Simulation summary

Crystal & Space group & Theory & Mean O–neighbor distance (6 nearest neighbors) [angstrom] \\
\hline
N1 O5 Y8 & #21 & r2SCAN & 2.427 \\